DFT results

## O at an interstitial site in amorphous InGaZnO<sub>4</sub> formed by cooling at 3 K/ps, at a site where it rests at charge 0 as a peroxide ion, with O bonded to Ga at 1.98 Å, In at 2.39 Å, In at 2.48 Å, and O bonded to Zn at 2.09 Å, Zn at 2.12 Å, Ga at 2.13 Å, Fermi level at the conduction band minimum, against ½O2
r2SCAN meta-GGA results
remark: a learned potential made the glass; not checked against measurements, and a related check on crystals missed; one site in one model
formation energy (charge 0): 0.66 eV

## clean (0001) facet of Ru, reaction [C6H5N]H* + RuCp2 → [C6H5N]Ru(C5H5)* + CpH (RuCp2 = bis(cyclopentadienyl)ruthenium) at a full inhibitor layer of aniline (bound by aniline → C6H6N* + ½ H2; 1.9 per nm²), 1.57 nm² supercell, gas pressure 10 Pa
transition-state theory on rev-vdW-DF2//r2SCAN+rVV10 results
remark: not checked against measurements; with estimated vibrations
log10 of the net rate per site in s⁻¹, ignoring competing reactions (150 °C): -19.0
log10 of the net rate per site in s⁻¹, ignoring competing reactions (250 °C): -15.4
log10 of the net rate per site in s⁻¹, ignoring competing reactions (350 °C): -13.0

## coincidence interface of RuAl(110) with N-terminated TiN(111), 13:21 lattice match, 11.3° rotation, strains of 1.7% and -1.2% in TiN
r2SCAN+rVV10 results
remark: the same calculation in r2SCAN missed its lab check; an idealized interface
work of adhesion: 3.27 J/m²

## wurtzite AlN doped with 33.3% Y on the cation sites, fully relaxed, one Al<sub>32</sub>Y<sub>16</sub>N<sub>48</sub> SQS, uniform switching through the layered hexagonal (P6_3/mmc) structure
HSE06 on r2SCAN+rVV10 geometries results
calculated band gap (at the transition state): 2.55 eV

## interstitial fluorine in amorphous indium gallium oxide (In:Ga = 2:1), fluoride site at q = -1, bond lengths F–Ga 2.11 Å, F–In 2.16 and 2.22 Å, Fermi level at the CBM, relative to ½F<sub>2</sub>
r2SCAN meta-GGA results
remark: a learned potential made the glass; not checked against measurements; one site in one model
formation energy (charge -1): -2.68 eV

## non-crystalline In–Ga–Zn oxide with [In]:[Ga]:[Zn] = 3:1:1, O atom (bonded to 3 In and 1 Zn; 3.08 Å from the defect) at an O vacancy holding two H (charge 0; as two H on metals; the missing O was bonded to 1 In and 3 Zn; nearest metals Zn at 1.9 Å, Zn at 2.1 Å, In at 2.1 Å, Zn at 2.8 Å and Zn at 3.3 Å)
HSE06 on r2SCAN geometries results
remark: such values missed their lab check; a learned potential made the glass
quadrupole coupling C_Q of ¹⁷O: -2.26 MHz

## interstitially F-doped (101)[010] STGB in theta-phase CuAl<sub>2</sub>, solute coverage of 1.08 nm⁻²
RPBE results
remark: not checked against measurements; a lower structure of the clean boundary exists
segregation energy from the same sort of site in bulk CuAl2 (negative if bound) (most stable site): -0.51 eV

## one Re atom on free-standing pristine monolayer h-BN
r2SCAN+rVV10 results
remark: this method missed its lab check; a second code binds it more weakly
binding energy (at its deepest site, against the free atom, positive if bound): 0.22 eV
energy relative to the free atom (at the transition state for passing through): 4.54 eV

## Ge dangling bond backed by two Si and one Ge near the interface of SiO<sub>2</sub> on relaxed Si<sub>0.25</sub>Ge<sub>0.75</sub>(001), 1.4 Å into the Si0.25Ge0.75 from interface 1, total charge 0, reaction: Ge• + H2 → Ge-H + H
RPBE + transition-state theory with a kT/h prefactor results
remark: one path at one site in one model; the released atom ends up bonded, not free; the same calculation in HSE06 missed its lab check
log10 of the zero-point-corrected forward rate per second (at 125 °C): -4.1
log10 of the zero-point-corrected forward rate per second (at 400 °C): 3.1

## As<sub>2</sub>Se<sub>3</sub> (arsenic selenide) (space group C2/m), P dopant on a Se site, 4i Wyckoff site, 3 As neighbours, mean distance 2.64 Å
DD-RSH-CAM results
remark: this method missed its lab check
highest stable charge: 1 e
lowest stable charge: -1 e

## gas-phase reaction Cu(OiPr) → Cu + OiPr
ωB97M(2)//PBE0-D3(BJ) results
remark: not checked against measurements
bond dissociation enthalpy at 298 K: 270.1 kJ/mol

## a-WO<sub>3</sub> with 4.1 OH/nm² (W native oxide model), reaction [C4H12NSi]H* + Hf(NMe2)4 → [C4H12NSi]Hf(NMe2)3* + HNMe2 (Hf(NMe2)4 = tetrakis(dimethylamido)hafnium) at a full inhibitor layer of bis(dimethylamino)dimethylsilane (bound by SiMe2(NMe2)2 + 2 H* → SiC4H13N* + C2H7N; 2.0 per nm²), less one molecule per cell,, 1.46 nm² supercell
r2SCAN+rVV10 results
remark: not checked against measurements; one patch of a glass that a learned potential made
transition-state energy (relative to the separated reactants): -0.20 eV
activation barrier (from the adsorbed state): 0.74 eV
reaction energy (from the separated reactants to the adsorbed products): -0.97 eV
reaction energy (from the separated reactants to the separated products): -0.21 eV

## HfCp(NMe2)3 adsorbed on bare Ge(100), with buckled dimers (p(2×2)), coverage 0.78 × 10¹⁴ cm⁻², molecular state
r2SCAN+rVV10 results
remark: partly dissociated, with a bond stretched by over 18%
net Bader charge on the adsorbate: 0.06 e
vacuum level shift on adsorption: -1.47 eV

## amorphous HfO2 with 6.7 OH per nm², reaction SiMe2(tBu)(NMe2) → SiMe2(tBu)* + NMe2* (with further changes of bonds; SiMe2(tBu)(NMe2) = (tert-butyl)(dimethylamino)dimethylsilane), 1.19 nm² cell, gas at 10 Pa
transition-state theory on ωB97M-V//r2SCAN+rVV10 results
remark: r2SCAN+rVV10 missed its lab check on sticking probabilities; a lower path may exist; one patch of a glass that a learned potential made; with estimated vibrations
log10 of the rate constant of the reaction from the adsorbed state in s⁻¹ (250 °C): -9.9

## one Na atom on free-standing monolayer 1T-ZrS2 with one S vacancy in the upper face, where it lands from above
r2SCAN+rVV10 results
remark: this method missed its lab check
height above the sheet's mid-plane: 3.03 Å

## gaseous BCl(OiPr), name: chloro(isopropoxo)boron
r2SCAN-D4//ωB97X-D3(BJ) results
remark: not checked against measurements
vertical ionization energy: 8.22 eV
adiabatic ionization energy: 6.40 eV
vertical electron affinity: 0.19 eV
adiabatic electron affinity (the anion is in loosely held pieces): 0.83 eV
anion vertical detachment energy (the anion is in loosely held pieces): 3.99 eV

## EtOH adsorbed on Si(110), with one H on each top Si atom, coverage 0.80 × 10¹⁴ cm⁻², molecular state
RPBE-D3//r2SCAN+rVV10 results
remark: not checked against measurements
adsorption energy (negative if bound): -0.24 eV

## gas-phase reaction Al(acac)Cl2 → Al(CH3C(O)CHC(CH2)O)Cl + HCl, acac: acetylacetonate
PBE0-D3(BJ) results
remark: not checked against measurements
reaction enthalpy at 298 K: 302.5 kJ/mol
reaction entropy at 298 K and 1 bar: 140 J/(mol K)

## polar o-Hf<sub>0.5</sub>Zr<sub>0.5</sub>O<sub>2</sub> with 3.12% of the cations replaced by Mg and 1.56% of the O sites left vacant as compensation, (001) film, in-plane biaxial strain -1%, a single quasi-random Zr<sub>16</sub>Hf<sub>15</sub>MgO<sub>63</sub> configuration
r2SCAN+rVV10 results
remark: not checked against measurements
mean static permittivity (at fixed strain): 22.1
static permittivity normal to the film (at fixed strain): 24.2
mean optical permittivity: 4.83
static permittivity along the long axis a (at fixed strain): 19.2
static permittivity along b (at fixed strain): 23.0
static permittivity along the polar axis c (at fixed strain): 24.2

## the gas-phase dissociation SiH2(SiMe3)⁻ → SiH(SiMe3) + H⁻
ωB97M-V//ωB97X-D3(BJ) results
remark: not checked against measurements
dissociation energy at 0 K: 3.89 eV

## non-crystalline In–Ga–Zn oxide with [In]:[Ga]:[Zn] = 1:1:4, Zn atom (bonded to 4 O; to 5 O without the defect; 2.64 Å from the defect) at an O vacancy (charge +2; the missing O was bonded to 1 In, 1 Ga and 2 Zn; nearest metals Ga at 2.0 Å, Zn at 2.1 Å, Zn at 2.6 Å, In at 2.7 Å and Zn at 3.2 Å)
r2SCAN meta-GGA results
remark: such values missed their lab check; a learned potential made the glass; includes a lasting rearrangement of the glass
quadrupole coupling C_Q of ⁶⁷Zn: -17.3 MHz
field-gradient asymmetry η: 0.63

## MoCl<sub>5</sub>⁺ → Cl⁺ + MoCl<sub>4</sub> in the gas phase
ωB97M-V//ωB97X-D3(BJ) results
remark: not checked against measurements
dissociation energy at 0 K: 5.20 eV

## non-crystalline In–Ga–Zn oxide with [In]:[Ga]:[Zn] = 5:1:3, O atom (neighbours Zn at 1.98 Å (which has 4 O), In at 2.15 Å (6 O), In at 2.20 Å (6 O); 2.67 Å from the defect) at interstitial H (charge -1; as H on metal; nearest metals Zn at 1.7 Å, In at 1.8 Å, Zn at 2.6 Å, Zn at 3.1 Å and Ga at 3.2 Å)
r2SCAN ΔSCF results
remark: not checked against measurements; a learned potential made the glass; usually not the lowest form at this charge; without the cell's charged background, about 0.2 eV higher per unit of positive charge
core-level O 1s binding-energy shift (relative to its element's mean in the defect-free film): -0.70 eV

## single Rh adatom on α-cristobalite SiO2(101) with 4.9 Si-CH3 per nm², unreacted with the surface
r2SCAN+rVV10 results
remark: this method missed its lab check; an atom lies within the surface
binding energy against the free atom (positive if bound): 1.56 eV